crystal	case	theory	remark	principal value of A(⁶⁹Ga) closest to zero [MHz]	intermediate-magnitude principal value of the ⁶⁹Ga hyperfine tensor [MHz]	largest-magnitude principal value of the ⁶⁹Ga hyperfine tensor [MHz]
GaN (gallium nitride)	Cd–Fe complex (Cd_Ga–Fe_Ga), charge -1, spin 5/2, about Cs symmetry, nucleus: Ga with 4 N at 1.94 to 1.95 Å, 3.17 Å from the atom with the most spin, mean of 2 alike, the higher in isotropic coupling's size of 2 such	HSE06	the isotropic part lacks core polarization	5.06	5.85	8.07